Q: What does PBEsol ΔSCF on r²SCAN geometries give for Ca on Ga's site next to F on N's site in wurtzite GaN [P63mc] (charge +1, atom: Ca with 3 N at 2.21 to 2.24 Å and 1 F at 2.22 Å, part of the defect) (remark: such values missed their lab check, which had only other elements)?
A: The Ca 2p core-level binding energy shift relative to substitutional Ca on the Ga site in charge state -1 is 1.56 eV.

Task: estimate the HISS result for V_O near the a-Al2O3/1L-WSe2 interface (3-coordinate site (bonded to Al) in a-Al2O3, 2.1 Å away from interface 1, electron chemical potential at the single-layer WSe2 VBM, O2 molecules as reservoir) (remark: one site in one model; not converged with the cell's size; a lower structure may be missing; not checked against measurements).
Answer: formation energy, charge state +2 2.43 eV

Task: estimate the ωB97X-D3(BJ) result for the gas-phase protolysis MoBr4 + (CH3)3CNH2 → Mo((CH3)3CNH)Br3 + HBr.
Answer: r(Mo–N) for the bond formed in the first product 1.86 Å, Mayer bond order (MBO) of the newly formed Mo–N bond in the first product 1.27, Hirshfeld atomic charge of molybdenum in product 1 0.54 e, H-Br bond length in the second product (bond formed by the reaction) 1.42 Å and Mayer's bond order for the new hydrogen-bromine bond in the second-listed product 0.99

Task: estimate the DD-r²SCAN result for the point defect Fe(i) in monoclinic hafnium dioxide [P21/c, No. 14] (total magnetic moment 3 μB for q = +1 and 2 μB for q = 0) (remark: one vibration describes it poorly; the host also self-traps holes; such values missed their lab check).
Answer: free-to-bound emission linewidth at 0 K (hole capture in charge state 0) 0.40 eV

Task: estimate the DD-PBE0 on HSE06 geometries result for Au on Si's site next to interstitial Li in diamond cubic Si [Fd-3m] (charge +1, spin 3/2, about C3v symmetry, nucleus: Si with 3 Si at 2.35 to 2.38 Å, 1 Au at 2.47 Å and 1 Li at 2.77 Å, 2.47 Å from the atom with the most spin, mean of 3 alike) (remark: the ground state is unsure).
Answer: N↑ − N↓ in the atom's Voronoi cell 0.245 electrons

Q: What does ωB97M-V/SMD//B3LYP-D4 give for the first transition state in the aqueous cleavage of the Si-C bond of Si(OH)3-CH3 (a cluster model of a low-k organosilicate) by HF2⁻ (4 further explicit waters, etchant at 1 mol/L, associative path; at this point: Si-F forms)?
A: The Wiberg bond index (WBI) for the Si-C bond to the departing group is 0.78, the intrinsic atomic orbital (IAO) charge on the Si center is 1.81 e, the IAO-derived partial atomic charge on the C being displaced is -0.93 e and the Wiberg index for the partially formed Si-F bond is 0.18.

Task: estimate the harmonic transition-state theory on r²SCAN+rVV10//rev-vdW-DF2 result for SiHF* → SiH* + F* on Si/Ti-terminated Ti5Si3(0001) (remark: the same calculation in rev-vdW-DF2 missed its lab check on barriers; run without spin, with rev-vdW-DF2's change with spin added; the program warned about an electronic state; the barrier may be too low, as DFT didn't follow the whole path).
Answer: log10 of the forward rate coefficient in s⁻¹ at 200 °C 10.6, log10 of the forward rate coefficient in s⁻¹ at 300 °C 11.0, log10 of the forward rate coefficient in s⁻¹ at 400 °C 11.3 and 300 °C reverse rate constant per site at unit coverages, log10(k/s⁻¹) 2.0

Q: What does r²SCAN+rVV10//rev-vdW-DF2 give for the reaction N2O* → NO* + N* on Rh(111) precovered with 1.9 acac per nm² (1.57 nm² cell, acac: acetylacetonate) (remark: the same calculation in rev-vdW-DF2 missed its lab check on clean surfaces' barriers; the slab's lower magnetic state isn't used)?
A: The energy barrier for the surface reaction from the adsorbed initial state is 0.25 eV, the Ea,rev (from separately adsorbed products) is 2.34 eV and the Ea,app (from the gas-phase reactant) is -0.57 eV.

Q: What does RPBE//rev-vdW-DF2 give for MoCp2Cl2 adsorbed on Mo(110) precovered with 9.1 NH per nm² (surface cell area 1.75 nm²) (remark: the same calculation in rev-vdW-DF2 missed its lab check on clean surfaces; the layer rearranges into a higher form than its reference, and a lower one may exist; an adsorbed state may be short-lived; the layer has a lower arrangement that the search missed)?
A: The E_ads (negative if bound) is 0.35 eV.

Task: estimate the HSE06 on r²SCAN geometries result for an O atom (bonded to 2 Ga and 1 Zn; 3.08 Å from the defect) at an O vacancy (charge 0; the missing O was bonded to 2 In and 2 Zn; nearest metals Zn at 1.4 Å, In at 1.8 Å, Zn at 2.3 Å, In at 3.1 Å and Zn at 3.2 Å) in amorphous In-Ga-Zn oxide (In:Ga:Zn = 1:3:2) (remark: such values missed their lab check; a learned potential made the glass).
Answer: ¹⁷O quadrupolar coupling constant C_Q 5.54 MHz

Q: What does DD-r²SCAN give for a nearest-neighbor Si(As)–Cu(Ga) pair in GaAs (gallium(III) arsenide) (global-minimum configuration found for each charge state) (remark: the pair may not be bound)?
A: The relaxation volume at charge -3, Fermi level at the top of the valence band is -1.7 Å³, the Ω_rel for q = -3 with EF at the conduction-band minimum is -56.4 Å³, the biaxial strain coefficient of the formation energy ((001) plane, tensile strain positive) in charge state -3, Fermi energy at the valence-band maximum is 9 meV/%, the lowest slope of formation energy vs. tensile strain among defect orientations, uniaxial stress along [110], charge -3, Fermi level at the valence band maximum is 4 meV/% and the max. dE_f/dε over orientations (uniaxial stress ∥ [110], tensile ε > 0, q = -3, EF = E_VBM) is 5 meV/%.

Task: estimate the PBEsol on HSE06 geometries result for a nearest-neighbor Zn(Al)–Mg(Al) pair in sapphire (aluminium oxide) (charge +1, spin 3/2, about C1 symmetry, nucleus: O with 3 Al at 1.88 to 2.05 Å, 6.18 Å from the atom with the most spin).
Answer: ¹⁷O isotropic hyperfine coupling constant -6.77 MHz, anisotropic ¹⁷O hyperfine coupling constant b (A∥ = a + 2b) -24.3 MHz, ¹⁷O CQ -7.12 MHz and N↑ − N↓ in the atom's Voronoi cell 0.463 electrons

Task: estimate the r²SCAN+rVV10//rev-vdW-DF2 result for the reaction Cu(dmap)2* → Cu(CH3N(CH2)CH2CH(CH3)O)(dmap)* + H* on Al/Cu-terminated θ-CuAl2(101) (dmap: 1-dimethylamino-2-propoxide) (remark: the same calculation in rev-vdW-DF2 missed its lab check; a bond is so stretched that an adsorbate may be little more than its pieces; it probably has a faster way to split).
Answer: energy barrier for the surface reaction from the adsorbed initial state 2.05 eV

Q: What does r²SCAN with HSE06 band edges give for the point defect Ti(Si) in ZrSiO4 (zirconium orthosilicate) [I41/amd, No. 141] (remark: such peaks were too low in GaN; this method missed its lab check on levels)?
A: The peak emission energy Eem for hole capture at charge -1 (if radiative) is 4.73 eV.

Task: estimate the rev-vdW-DF2 result for a parallel bilayer of GaSe-type AlS on HfS2 sliding from AbC AbbA to AbC BccB stacking (stacking written from the bottom layer up, anion sites capitalized, lattice mismatch fully accommodated by strain) (remark: not checked against measurements).
Answer: unit-cell parameter 3.590 Å, change in the electrostatic potential jump, upper minus lower vacuum -56.7 mV, switchable 2D polarization (half the absolute change in out-of-plane dipole moment per unit area) 0.251 pC/m and peak interlayer shear stress (out of AbC AbbA stacking) 397 MPa

Task: estimate the BEEF-vdW on rev-vdW-DF2 geometries result for an ordered monolayer of the carboxylic acid C5H10O2 (R-COOH → RCOO* + ½ H2, R = butyl) on unmodified copper (110) (3.72 × 10¹⁴ molecules/cm², 1 per cell) (remark: not checked against measurements).
Answer: surface work function prior to functionalisation 4.66 eV

Q: What does HSE06 give for a-In-Zn-O (In:Zn = 1:1) containing an O_i defect (site hosting a peroxo group at defect charge 0, one O having Zn neighbors at 1.96 and 2.09 Å, its partner Zn at 2.06 Å and In at 2.13 Å) (remark: a learned potential made the glass; not checked against measurements, and a related check on crystals missed; a single hole may be bound too weakly; one site in one model)?
A: The defect correlation energy U_eff is -1.11 eV.

Task: estimate the HISS result for an O vacancy in amorphous In2O3 (in cells of 150 atoms) (mean over sites, EF = Ec, versus ½O2) (remark: a learned potential made the glass; not checked against measurements).
Answer: formation energy of the defect in the +2 charge state 2.36 eV

Task: estimate the HSE06//r²SCAN+rVV10 result for the removal of one surface atom as CF2(g) on initially bare diamond(100), with symmetric dimers (2×1), after adsorbing 11.9 HF per nm² (1.01 nm² surface cell) (remark: not checked against measurements; an upper bound; r2SCAN+rVV10's magnetism here may be an artefact).
Answer: removal energy at the easiest site found, with any ligands taken from the surface 8.46 eV

Task: estimate the r2SCAN result for self-trapped holes (a peroxide at charge +2) in amorphous Ga-Zn oxide (Ga:Zn = 1:1) (remark: a learned potential made the glass; not checked against measurements, and a related check on crystals missed).
Answer: standard deviation of the (+2/0) charge transition level across sites at the top of the valence band 0.23 eV and standard deviation over sites at the valence band maximum of the transition level ε(+2/0) relative to the VBM 0.19 eV

Task: estimate the r2SCAN result for a Ga atom (bonded to 5 O; 3.36 Å from the defect) at an O vacancy holding two H (charge 0; as two H on metals; the missing O was bonded to 2 In and 1 Ga; nearest metals In at 1.8 Å, Ga at 2.0 Å, In at 2.9 Å, Zn at 3.1 Å and In at 3.3 Å) in amorphous In-Ga-Zn-O (In:Ga:Zn = 3:1:1) (remark: such values missed their lab check; a learned potential made the glass; includes a lasting rearrangement of the glass).
Answer: ⁷¹Ga C_Q -17.6 MHz and electric field gradient asymmetry parameter 0.09

Q: What does r²SCAN+rVV10 give for the etch step (*N)SiF3 + CH3F(g) → *N(CH3) + SiF4(g) (CH3F breaking the last Si-N back bond; once the site has reacted with 2 HF) on F/NH-terminated β-Si3N4(0001) (6.0 F/nm², 6.0 NH/nm²) (1.50 nm² surface cell) (remark: one edge is a state of the slab's back)?
A: The HOMO level of the slab before the etch step (E_vac = 0) is -6.37 eV, the pre-reaction lowest unoccupied energy level of the slab with respect to vacuum is -1.77 eV and the position of the slab's highest occupied electronic level after the step and loss of any gaseous product (vacuum level set to zero) is -5.97 eV.

Q: What does r²SCAN with semicore states give for an O atom (bonded to 1 In and 2 Ga at 1.88 to 2.23 Å) in amorphous In-Ga-Zn-O (In:Ga:Zn = 2:3:1) (pristine, quenched model 8) (remark: such values missed their lab check; a learned potential made the glass)?
A: The ¹⁷O quadrupolar coupling constant C_Q is 4.86 MHz.

Q: What does r²SCAN+rVV10 give for the band of the symmetric As-H stretch of AsH2 bonded to Si (one mode per cell) at the reacting site after the step AsH3(g) → AsH2* + H* (at the two atoms of one dimer (bare Si and bare Si)) on bare Si0.75Ge0.25(001)-2×1 (cell area 2.4 nm²) (remark: the product may have lower forms)?
A: The d_avg of the bonds involved in the stretching mode is 1.525 Å and the k∥ (Cartesian, interatomic, along the bond) is 16.4 eV/Å².